First-principles data

Q: What does LDA on r2SCAN geometries give for slip by 1/3[112̄0] on the (0001) plane in ZrB₂ (zirconium boride) (#191) (interplanar spacing 1.78 Å at the slip plane) (remark: not checked against measurements)?
A: The unstable stacking fault energy (also relaxed sideways) is 3192 mJ/m².

Q: What does HSE06 on r2SCAN geometries give for slip by 1/6[112̄] on the (111) plane in AlAs (aluminum arsenide) (#216) (glide set, free-hole concentration of 10×10²⁰ cm⁻³) (remark: not checked against measurements)?
A: The unstable stacking fault energy (relaxed only along the normal) is 987 mJ/m² and the fault energy after the whole slip (relaxed only along the normal) is 18.4 mJ/m².

Q: What does LDA on r2SCAN geometries give for slip by 1/2[11̄0] on the (111) plane in C (#227) (shuffle-set slip, εzz = −3% (z along the slip-plane normal), with the work term for the corresponding constant stress) (remark: not checked against measurements)?
A: The unstable stacking fault energy (also relaxed sideways) is 10174 mJ/m².

Task: estimate the LDA on r2SCAN geometries result for slip by 1/3[1̄21̄0] on the (101̄1) plane in Ru (#194) (remark: not checked against measurements).
Answer: unstable stacking fault energy (also relaxed sideways) 1672 mJ/m²

Q: What does HSE06 on r2SCAN geometries give for slip by 1/2[11̄0] on the (111) plane in GaN (gallium nitride) (#216) (glide-type plane, not shuffle) (remark: not checked against measurements; the cell has little or no gap)?
A: The unstable stacking fault energy (relaxed only along the normal) is 7119 mJ/m².

Task: estimate the RPBE on r2SCAN geometries result for slip by 1/2[110] on the (001) plane in AuAl₂ intermetallic (#225) (interplanar spacing 1.50 Å at the slip plane) (remark: not checked against measurements).
Answer: unstable stacking fault energy (relaxed only along the normal) 1669 mJ/m²

Q: What does LDA on r2SCAN geometries give for glide by [0001] on the (112̄0) slip plane of HfB₂ (hafnium boride) (#191) (interplanar spacing 1.57 Å at the slip plane) (remark: not checked against measurements)?
A: The unstable stacking fault energy (relaxed only along the normal) is 3902 mJ/m².

Task: estimate the LDA on r2SCAN geometries result for slip by 1/3[-12-10] on (10-11) in Mg (P63/mmc) (remark: not checked against measurements).
Answer: unstable stacking fault energy (relaxed only along the normal) 337 mJ/m²

Q: What does LDA on r2SCAN geometries give for slip by 1/2[11̄0] on the (111) plane in BeSe (beryllium selenide) (#216) (on the shuffle plane) (remark: not checked against measurements)?
A: The unstable stacking fault energy (relaxed only along the normal) is 1409 mJ/m².

Q: What does LDA on r2SCAN geometries give for slip by 1/2[11̄0] on the (111) plane in InSb (indium antimonide) (#216) (on the shuffle plane) (remark: not checked against measurements)?
A: The unstable stacking fault energy (also relaxed sideways) is 568 mJ/m².

Q: What does HSE06 on r2SCAN geometries give for slip by 1/3[1̄21̄0] on the (101̄0) plane in GaAs (gallium arsenide) (#186) (cut through the narrow interlayer gap, 1.15 Å wide) (remark: not checked against measurements)?
A: The unstable stacking fault energy (also relaxed sideways) is 1652 mJ/m².

Task: estimate the PBEsol on r2SCAN geometries result for glide by [010] on the (001) slip plane of PdSi (palladium silicide) (#62) (0.88 Å gap between the atomic planes sheared past each other, unit cell with b < a < c) (remark: not checked against measurements).
Answer: unstable stacking fault energy (relaxed only along the normal) 1443 mJ/m²